First-principles data

| Formula | Symmetry | System | Theory | Remark | Result | experimental value |
|---|---|---|---|---|---|---|
| CaFLiSe | P4/nmm | - | DD-PBE0 | - | calculated minimum direct band gap 4.612 eV | - |
| Cu2SiTe3 | Cm | Imm2 order | HSE06 hybrid DFT | - | calculated Eg 0.00 eV | - |
| Pd2AuTe6 | P-31m | - | r2SCAN+rVV10 | - | ΔHf -0.25 eV/atom | - |
| SrHfTeO6 | P312 | - | DFT (PBEsol) | - | second-order elastic constant C33 94.20 GPa; second-order elastic constant C44 38.87 GPa; Poisson's ratio (Voigt–Reuss–Hill average) 0.298; polycrystalline P-wave velocity 4.991 km s⁻¹; polycrystalline transverse sound velocity 2.679 km s⁻¹; Debye temperature from elastic constants 363.9 K | - |
| AlIn4P4Sb | Imm2 | -3% biaxial strain in the (001) plane | LAK | - | volume per atom 26.4 Å³/atom | - |
| GeMnO3 | R32 | - | r2SCAN+rVV10 | not the ground state | largest local magnetic moment (spin contribution) 4.258 μB | GeMnO3 (orthopyroxene (enstatite type), Pbca): ordered moment 4.27 μB (for Mn, 4.2 K, first Mn sublattice, neutron diffraction) |
| AsCZr6 | R-3 | - | DFT (PBEsol) | without LO-TO splitting | ω_max(Γ) 626 cm^-1 | - |
| C4Ga4Si | P63mc | -0.75% biaxial strain in the (0001) plane | DFT (PBEsol) | - | calculated Eg 0.71 eV | - |
| FeGeY | P4/nmm | - | MACE-MPA-0 (machine-learned potential) | doubtful: it relaxed to a cell whose proportions differ from the given one's by over 8% | ΔHf -0.53 eV/atom | - |
| CNNaO | R3m | +2.4% biaxial strain in the (0001) plane | GW (G0W0 from PBE) | - | calculated Eg 7.60 eV | - |
| Ni2RuSi4W2 | P3m1 | - | OFR2 | - | ΔHf -0.08 eV/atom | - |
| InGa5N5As | P3m1 | - | r2SCAN meta-GGA | - | density of electronic states g(E) within roughly 0.4 eV on either side of the Fermi level 0.093 states/eV per atom | - |